At the r2SCAN+rVV10//rev-vdW-DF2 level, Ir(CH2CHCH2)3 adsorbed on Ir(211) precovered with 2.2 CH2CHCH2 per nm² (1.82 nm² cell) (remark: a rough estimate, and no saddle; the path's top lies elsewhere) shows an energy to press the molecule through the layer, relative to the gas of 0.46 eV.
At the rev-vdW-DF2 level, Al(CH3)3 adsorbed on Al-terminated γ-TiAl(110) precovered with 3.7 CH3CH(CH3)O per nm² (slab area 1.37 × 10⁻¹⁴ cm² per cell) (remark: the search may have missed a lower arrangement of the layer; a rough estimate, and no saddle) shows an energy to press the molecule through the layer, relative to the gas of 0.13 eV.
At the rev-vdW-DF2 level, MoCl4 on Si-terminated tetragonal MoSi2(112) with 4.0 N(CH3)2 nm⁻² preadsorbed (slab area 1.24 × 10⁻¹⁴ cm² per cell) (remark: a rough estimate, and no saddle; the path's top lies elsewhere) shows an energy to press the molecule through the layer, relative to the gas of 0.23 eV.
At the optB88-vdW//rev-vdW-DF2 level, Ti(CH3CH(CH3)O)4 adsorbed on Si-terminated C54-TiSi2(111) precovered with 4.4 I per nm² (slab area 1.82 × 10⁻¹⁴ cm² per cell) (remark: a rough estimate, and no saddle; the path's top lies elsewhere) shows an energy to press the molecule through the layer, relative to the gas of 0.72 eV.